Relaxed structures from a DFT study of Cu on Zn's site next to In on Zn's site in ZnO (P63mc)

They can include metastable forms and reference structures, such as a clean host or a free molecule. Learned potentials proposed many of the starting structures, and made any amorphous part.

A periodic cell (CuInO150Zn148, charge +1, net moment 1 μB), relaxed in HSEsol:
300
Lattice="16.0773 0 0 -8.0386 13.9233 0 0 0 15.5023" pbc="T T T"
Zn 0.014 1.848 0.005
Zn 3.229 1.841 0
Zn 12.84 1.844 0.005
Zn 1.685 4.597 0.027
Zn 4.849 4.638 0.001
Zn 11.199 4.659 0.013
Zn 3.293 7.446 0.01
Zn -1.652 10.259 0.003
Zn 1.645 10.262 0.008
Zn 3.219 13.006 -0.001
O -1.601 4.596 1.902
O 12.857 1.846 1.965
O 0.006 1.851 1.965
O 3.217 1.855 1.963
O 6.43 1.854 1.96
O 9.643 1.854 1.961
O 1.617 4.647 1.977
O 4.822 4.644 1.965
O 8.035 4.643 1.961
O 11.248 4.644 1.973
O -3.208 7.409 1.954
O -0.004 7.407 2.004
O 3.21 7.427 1.964
O 6.428 7.43 1.961
O 9.644 7.429 1.961
O -4.816 10.201 1.959
O -1.605 10.195 1.959
O 1.599 10.197 1.963
O 4.817 10.211 1.959
O 8.037 10.214 1.957
O -6.428 12.991 1.959
O -3.214 12.988 1.96
O -0.002 12.985 1.962
O 3.21 12.988 1.962
O 6.43 12.997 1.957
Zn 1.614 0.919 2.586
Zn 4.826 0.922 2.582
Zn 8.036 0.924 2.58
Zn 11.245 0.921 2.586
Zn 14.47 0.926 2.584
Zn 0.012 3.698 2.589
Zn 3.231 3.702 2.599
Zn 6.432 3.709 2.582
Zn 9.636 3.708 2.585
Zn 12.847 3.698 2.578
Zn -1.648 6.436 2.598
Zn 1.648 6.479 2.64
Zn 4.832 6.497 2.591
Zn 8.036 6.498 2.582
Zn 11.241 6.5 2.59
Zn -3.218 9.269 2.587
Zn -0.004 9.309 2.629
Zn 3.22 9.287 2.596
Zn 6.431 9.288 2.58
Zn 9.642 9.287 2.58
Zn -4.823 12.06 2.58
Zn -1.611 12.064 2.586
Zn 1.606 12.066 2.589
Zn 4.825 12.07 2.581
Zn 8.038 12.07 2.58
O 1.609 0.927 4.547
O 4.823 0.924 4.545
O 8.037 0.922 4.543
O 11.252 0.925 4.547
O 14.47 0.93 4.546
O 0 3.715 4.547
O 6.429 3.711 4.545
O 9.645 3.71 4.547
O 12.867 3.713 4.538
O -1.607 6.479 4.543
O 8.037 6.497 4.544
O 11.257 6.497 4.549
O -3.211 9.271 4.548
O 6.429 9.283 4.543
O 9.646 9.282 4.542
O -4.822 12.062 4.543
O -1.608 12.056 4.547
O 1.606 12.057 4.55
O 4.822 12.067 4.544
O 8.037 12.068 4.543
O 3.213 3.712 4.557
O 1.606 6.496 4.578
O 4.818 6.499 4.551
O -0.002 9.27 4.57
O 3.211 9.279 4.555
Zn 3.217 1.85 5.17
Zn 0.001 1.851 5.168
Zn 6.431 1.854 5.163
Zn 9.643 1.853 5.165
Zn 12.86 1.853 5.164
Zn -1.609 4.625 5.19
Zn 1.608 4.631 5.189
Zn 4.826 4.64 5.17
Zn 8.037 4.64 5.163
Zn 11.253 4.637 5.162
Zn -3.214 7.417 5.178
Zn -0.01 7.414 5.194
Zn 3.221 7.428 5.191
Zn 6.432 7.428 5.164
Zn 9.644 7.427 5.163
Zn -4.824 10.206 5.162
Zn -1.614 10.208 5.184
Zn 1.608 10.208 5.187
Zn 4.825 10.213 5.166
Zn 8.038 10.212 5.162
Zn -6.43 12.991 5.164
Zn -3.217 12.991 5.164
Zn -0.002 12.992 5.166
Zn 3.214 12.992 5.167
Zn 6.431 12.996 5.165
O -0.001 1.857 7.131
O 3.214 1.854 7.132
O 6.43 1.855 7.126
O 9.646 1.855 7.128
O 12.862 1.857 7.128
O -1.608 4.64 7.148
O 4.823 4.641 7.132
O 8.038 4.641 7.126
O 11.255 4.638 7.125
O -3.209 7.418 7.14
O 6.429 7.428 7.127
O 9.646 7.427 7.126
O -4.823 10.208 7.125
O -1.606 10.205 7.145
O 1.602 10.206 7.148
O 4.822 10.212 7.129
O 8.038 10.213 7.126
O -6.431 12.995 7.128
O -3.216 12.992 7.127
O -0.002 12.993 7.128
O 3.214 12.994 7.13
O 6.43 12.998 7.129
O 1.606 4.642 7.15
O -0.005 7.42 7.155
O 3.211 7.424 7.151
Zn 1.606 0.926 7.75
Zn 4.824 0.925 7.744
Zn 8.038 0.928 7.744
Zn 11.254 0.928 7.746
Zn 6.433 3.71 7.744
Zn 9.644 3.711 7.743
Zn 4.829 6.495 7.749
Zn 8.037 6.498 7.742
Zn 11.248 6.493 7.742
Zn -3.222 9.28 7.747
Zn 6.432 9.285 7.746
Zn 9.644 9.284 7.743
Zn -4.825 12.065 7.744
Zn -1.609 12.069 7.748
Zn 1.607 12.071 7.748
Zn 4.824 12.069 7.747
Zn 8.037 12.068 7.746
Zn 14.468 0.929 7.752
Zn -0.001 3.705 7.76
Zn 3.22 3.708 7.75
Zn 12.855 3.708 7.754
Zn -1.61 6.491 7.78
Zn 1.606 6.496 7.773
Zn -0.002 9.278 7.772
Zn 3.22 9.286 7.754
O 1.605 0.93 9.716
O 4.824 0.927 9.708
O 8.038 0.929 9.709
O 11.254 0.932 9.712
O 14.469 0.935 9.719
O -0.001 3.709 9.726
O 3.22 3.711 9.716
O 6.432 3.711 9.709
O 9.644 3.713 9.708
O 12.856 3.713 9.719
O 1.605 6.499 9.748
O 4.828 6.497 9.714
O 8.036 6.498 9.706
O 11.246 6.495 9.707
O -3.222 9.284 9.712
O -0.001 9.276 9.745
O 3.22 9.288 9.719
O 6.431 9.286 9.71
O 9.643 9.286 9.708
O -4.825 12.068 9.71
O -1.609 12.069 9.713
O 1.607 12.072 9.714
O 4.824 12.072 9.713
O 8.037 12.071 9.711
O -1.606 6.494 9.753
Zn 0.001 1.852 10.343
Zn 3.218 1.851 10.326
Zn 6.431 1.856 10.325
Zn 9.644 1.858 10.325
Zn 12.858 1.856 10.337
Zn -1.613 4.622 10.336
Zn 1.613 4.627 10.326
Zn 4.83 4.64 10.326
Zn 8.037 4.642 10.323
Zn 11.245 4.641 10.327
Zn -3.234 7.43 10.317
Zn 3.231 7.433 10.321
Zn 6.436 7.431 10.325
Zn 9.639 7.43 10.321
Zn -4.831 10.214 10.329
Zn -1.621 10.218 10.322
Zn 1.617 10.22 10.322
Zn 4.83 10.218 10.331
Zn 8.038 10.215 10.327
Zn -6.432 12.995 10.328
Zn -3.22 12.997 10.325
Zn -0.002 13 10.326
Zn 3.217 13 10.326
Zn 6.431 12.999 10.33
Zn 0 7.424 10.362
O 0.003 1.865 12.315
O 3.217 1.851 12.292
O 6.43 1.857 12.291
O 9.643 1.859 12.291
O 12.858 1.863 12.306
O -1.612 4.613 12.313
O 1.616 4.626 12.3
O 4.828 4.644 12.292
O 8.036 4.646 12.289
O 11.245 4.645 12.295
O -3.241 7.432 12.285
O 3.236 7.437 12.294
O 6.435 7.436 12.291
O 9.634 7.436 12.287
O -4.828 10.214 12.296
O -1.623 10.218 12.294
O 1.62 10.222 12.295
O 4.827 10.221 12.298
O 8.036 10.22 12.293
O -6.432 12.998 12.294
O -3.221 12.996 12.291
O -0.002 12.996 12.293
O 3.219 13.001 12.292
O 6.431 13.007 12.298
O 0.002 7.423 12.369
Zn -1.656 6.476 12.847
Zn 1.655 6.479 12.849
Zn 1.613 0.926 12.913
Zn 4.827 0.927 12.909
Zn 8.037 0.932 12.91
Zn 11.247 0.931 12.91
Zn 14.467 0.935 12.917
Zn 0.011 3.714 12.928
Zn 3.236 3.7 12.906
Zn 6.436 3.711 12.908
Zn 9.636 3.712 12.911
Zn 12.834 3.712 12.924
Zn 4.843 6.496 12.906
Zn 8.036 6.499 12.908
Zn 11.227 6.5 12.904
Zn -3.229 9.285 12.911
Zn -0.001 9.327 12.852
Zn 3.227 9.294 12.91
Zn 6.435 9.289 12.911
Zn 9.638 9.289 12.909
Zn -4.827 12.07 12.911
Zn -1.614 12.082 12.905
Zn 1.611 12.085 12.906
Zn 4.826 12.078 12.912
Zn 8.037 12.074 12.911
O -1.692 6.451 14.828
O 1.614 0.931 14.881
O 4.83 0.925 14.874
O 8.037 0.929 14.875
O 11.243 0.929 14.876
O 14.469 0.955 14.886
O 0.05 3.745 14.92
O 3.254 3.696 14.873
O 6.436 3.707 14.873
O 9.625 3.71 14.875
O 12.791 3.718 14.906
O 1.69 6.466 14.856
O 4.846 6.492 14.874
O 8.033 6.498 14.874
O 11.213 6.5 14.869
O -3.212 9.272 14.882
O 0.001 9.35 14.859
O 3.212 9.287 14.882
O 6.428 9.289 14.878
O 9.64 9.292 14.876
O -4.822 12.064 14.878
O -1.61 12.083 14.872
O 1.608 12.086 14.873
O 4.823 12.078 14.879
O 8.035 12.079 14.877
Zn 6.433 1.855 15.497
Zn 9.638 1.859 15.499
Cu -1.628 4.435 15.491
Zn 8.03 4.645 15.499
Zn -3.281 7.414 15.495
In -0.02 7.397 15.452
Zn 6.444 7.436 15.5
Zn 9.62 7.442 15.5
Zn -4.83 10.211 15.497
Zn 4.832 10.226 15.498
Zn 8.035 10.224 15.495
Zn -6.43 12.994 15.497
Zn -3.223 13.002 15.499
Zn -0.002 13.007 15.5
Zn 6.431 13.01 15.496

A periodic cell (CuInO150Zn148), relaxed in HSEsol:
300
Lattice="16.0773 0 0 -8.0386 13.9233 0 0 0 15.5023" pbc="T T T"
Zn 1.653 4.669 0.012
Zn 11.207 4.669 0.012
O -3.304 7.47 1.932
O 0.087 7.47 1.932
O 0.016 1.806 1.961
O 12.844 1.806 1.961
O 3.22 1.854 1.96
O 6.43 1.855 1.96
O 9.64 1.854 1.96
O -1.608 4.485 2.009
O 1.621 4.648 1.982
O 4.829 4.645 1.967
O 8.032 4.645 1.967
O 11.24 4.648 1.982
O 3.245 7.44 1.959
O 6.43 7.434 1.961
O 9.615 7.44 1.959
O -4.843 10.222 1.957
O -1.608 10.201 1.959
O 1.626 10.222 1.957
O 4.829 10.214 1.961
O 8.032 10.214 1.961
O -6.429 12.982 1.96
O -3.215 12.99 1.961
O -0.002 12.99 1.961
O 3.212 12.982 1.96
O 6.43 12.984 1.96
In -1.608 6.439 2.405
Zn 1.627 0.907 2.581
Zn 4.826 0.925 2.576
Zn 8.034 0.925 2.576
Zn 11.234 0.907 2.581
Zn 14.469 0.917 2.575
Zn 0.045 3.645 2.57
Zn 12.816 3.645 2.57
Zn 3.231 3.704 2.583
Zn 6.43 3.707 2.583
Zn 9.63 3.704 2.583
Zn 1.68 6.494 2.591
Zn 4.839 6.497 2.586
Zn 8.021 6.497 2.586
Zn 11.18 6.494 2.591
Zn -3.24 9.336 2.583
Zn 0.024 9.336 2.583
Zn 3.228 9.293 2.585
Zn 6.43 9.287 2.583
Zn 9.632 9.293 2.585
Zn -4.825 12.074 2.584
Zn -1.608 12.068 2.577
Zn 1.608 12.074 2.584
Zn 4.824 12.068 2.581
Zn 8.037 12.068 2.581
O 1.616 0.92 4.547
O 4.825 0.923 4.543
O 8.035 0.923 4.543
O 11.245 0.92 4.547
O 14.469 0.925 4.544
O 0.015 3.704 4.548
O 3.222 3.71 4.548
O 6.43 3.71 4.547
O 9.639 3.71 4.548
O 12.845 3.704 4.548
O -1.608 6.498 4.507
O 1.609 6.499 4.547
O 11.251 6.499 4.547
O -3.214 9.279 4.541
O -0.003 9.279 4.541
O 3.213 9.281 4.55
O 6.43 9.282 4.549
O 9.648 9.281 4.55
O -4.82 12.061 4.549
O -1.608 12.059 4.543
O 1.603 12.061 4.549
O 4.821 12.065 4.547
O 8.04 12.065 4.547
O 4.823 6.497 4.551
O 8.037 6.497 4.551
Zn -1.608 4.606 5.145
Zn 0.004 1.844 5.162
Zn 12.856 1.844 5.162
Zn 3.22 1.852 5.165
Zn 6.43 1.853 5.165
Zn 9.641 1.852 5.165
Zn 1.615 4.636 5.167
Zn 4.826 4.64 5.168
Zn 8.034 4.64 5.168
Zn 11.246 4.636 5.167
Zn -3.229 7.431 5.173
Zn 0.013 7.431 5.173
Zn 3.221 7.427 5.175
Zn 6.43 7.427 5.171
Zn 9.64 7.428 5.175
Zn -4.825 10.209 5.173
Zn -1.608 10.21 5.174
Zn 1.608 10.209 5.173
Zn 4.823 10.211 5.167
Zn 8.037 10.211 5.167
Zn -6.429 12.989 5.168
Zn -3.213 12.994 5.165
Zn -0.003 12.994 5.165
Zn 3.212 12.989 5.168
Zn 6.43 12.993 5.162
O 0.001 1.853 7.125
O 3.217 1.855 7.128
O 6.43 1.854 7.129
O 9.643 1.855 7.128
O 12.86 1.853 7.125
O -1.608 4.644 7.105
O 1.609 4.645 7.129
O 4.824 4.641 7.13
O 8.036 4.641 7.13
O 11.251 4.645 7.129
O -3.212 7.423 7.123
O -0.005 7.423 7.123
O 3.212 7.425 7.135
O 6.43 7.426 7.133
O 9.648 7.425 7.135
O -4.818 10.205 7.134
O -1.608 10.203 7.135
O 1.601 10.205 7.135
O 4.821 10.21 7.13
O 8.039 10.21 7.13
O -6.429 12.991 7.131
O -3.214 12.992 7.129
O -0.003 12.992 7.129
O 3.212 12.991 7.131
O 6.43 12.993 7.126
Zn 1.609 0.927 7.747
Zn 11.252 0.927 7.747
Zn 14.469 0.927 7.743
Zn -0.002 3.712 7.737
Zn 3.216 3.711 7.746
Zn 9.644 3.711 7.746
Zn 12.862 3.712 7.737
Zn 6.43 9.283 7.75
Zn 4.823 12.067 7.748
Zn 8.038 12.067 7.748
Zn 4.823 0.926 7.75
Zn 8.037 0.926 7.75
Zn 6.43 3.71 7.751
Zn -1.608 6.491 7.752
Zn 1.604 6.497 7.757
Zn 4.823 6.496 7.751
Zn 8.038 6.496 7.751
Zn 11.256 6.497 7.757
Zn -3.215 9.275 7.764
Zn -0.002 9.275 7.764
Zn 3.215 9.283 7.752
Zn 9.645 9.283 7.752
Zn -4.822 12.065 7.75
Zn -1.608 12.064 7.751
Zn 1.605 12.065 7.75
O 1.609 0.929 9.709
O 4.823 0.927 9.713
O 8.038 0.927 9.713
O 11.251 0.929 9.709
O 14.469 0.929 9.705
O -0.002 3.715 9.698
O 3.217 3.712 9.708
O 6.43 3.712 9.713
O 9.644 3.712 9.708
O 12.863 3.715 9.698
O -1.608 6.5 9.707
O 1.6 6.504 9.718
O 4.822 6.498 9.713
O 8.038 6.498 9.713
O 11.261 6.504 9.718
O -3.215 9.271 9.725
O -0.002 9.271 9.725
O 3.216 9.284 9.713
O 6.43 9.284 9.712
O 9.645 9.284 9.713
O -4.822 12.065 9.713
O -1.608 12.064 9.713
O 1.605 12.065 9.713
O 4.822 12.069 9.711
O 8.038 12.069 9.711
Zn -0.001 1.86 10.324
Zn 3.214 1.858 10.334
Zn 6.43 1.856 10.334
Zn 9.646 1.858 10.334
Zn 12.862 1.86 10.324
Zn -1.608 4.644 10.331
Zn 1.606 4.639 10.322
Zn 4.822 4.64 10.333
Zn 8.039 4.64 10.333
Zn 11.254 4.639 10.322
Zn 3.214 7.427 10.33
Zn 6.43 7.427 10.331
Zn 9.646 7.427 10.33
Zn -4.824 10.209 10.331
Zn -1.608 10.209 10.334
Zn 1.607 10.209 10.331
Zn 4.823 10.214 10.331
Zn 8.037 10.214 10.331
Zn -6.431 12.998 10.33
Zn -3.215 12.995 10.333
Zn -0.001 12.995 10.333
Zn 3.214 12.998 10.33
Zn 6.43 13 10.329
Zn -3.205 7.415 10.366
Zn -0.012 7.415 10.366
O 0 1.858 12.283
O 3.215 1.859 12.297
O 6.43 1.856 12.297
O 9.645 1.859 12.297
O 12.861 1.858 12.283
O -1.608 4.648 12.281
O 1.618 4.644 12.279
O 4.824 4.643 12.295
O 8.036 4.643 12.295
O 11.242 4.644 12.279
O -3.202 7.411 12.331
O -0.015 7.411 12.331
O 3.221 7.432 12.293
O 6.43 7.431 12.294
O 9.64 7.432 12.293
O -4.824 10.212 12.294
O -1.608 10.214 12.297
O 1.607 10.212 12.294
O 4.824 10.216 12.294
O 8.036 10.216 12.294
O -6.431 12.998 12.292
O -3.215 12.997 12.297
O -0.002 12.997 12.297
O 3.214 12.998 12.292
O 6.43 13 12.291
Zn 1.603 0.934 12.915
Zn 4.821 0.931 12.916
Zn 8.04 0.931 12.916
Zn 11.258 0.934 12.915
Zn 14.469 0.938 12.909
Zn 0.004 3.719 12.914
Zn 3.213 3.716 12.921
Zn 6.43 3.713 12.913
Zn 9.647 3.716 12.921
Zn 12.856 3.719 12.913
Zn 1.618 6.491 12.904
Zn 4.825 6.498 12.911
Zn 8.035 6.498 12.911
Zn 11.243 6.491 12.904
Zn -3.216 9.282 12.907
Zn -0.001 9.282 12.907
Zn 3.218 9.287 12.91
Zn 6.43 9.287 12.911
Zn 9.643 9.287 12.91
Zn -4.825 12.07 12.911
Zn -1.608 12.07 12.917
Zn 1.608 12.07 12.911
Zn 4.824 12.074 12.911
Zn 8.037 12.074 12.911
Zn -1.608 6.457 13.031
O 1.618 0.913 14.877
O 4.823 0.928 14.881
O 8.037 0.928 14.881
O 11.242 0.913 14.877
O 14.469 0.915 14.872
O 0.173 3.668 14.852
O 3.249 3.716 14.884
O 6.43 3.71 14.878
O 9.611 3.716 14.884
O 12.688 3.668 14.852
O 1.65 6.514 14.872
O 4.835 6.501 14.876
O 8.026 6.501 14.876
O 11.21 6.514 14.872
O -3.23 9.312 14.874
O 0.013 9.312 14.874
O 3.225 9.295 14.876
O 6.43 9.288 14.877
O 9.636 9.295 14.876
O -4.823 12.073 14.875
O -1.608 12.07 14.883
O 1.606 12.073 14.875
O 4.823 12.068 14.876
O 8.037 12.068 14.876
O -1.608 6.542 14.991
Cu -1.608 4.192 15.244
Zn -3.252 7.438 15.412
Zn 0.035 7.438 15.412
Zn 0.001 1.848 15.493
Zn 12.86 1.848 15.493
Zn 3.21 1.861 15.491
Zn 6.43 1.856 15.494
Zn 9.65 1.861 15.491
Zn 4.838 4.648 15.5
Zn 8.022 4.648 15.5
Zn 3.244 7.445 15.493
Zn 6.43 7.437 15.497
Zn 9.617 7.445 15.493
Zn -4.838 10.224 15.491
Zn -1.608 10.21 15.486
Zn 1.621 10.224 15.491
Zn 4.829 10.22 15.497
Zn 8.031 10.22 15.497
Zn -6.432 12.993 15.495
Zn -3.218 12.998 15.494
Zn 0.001 12.998 15.494
Zn 3.216 12.993 15.495
Zn 6.43 12.994 15.496
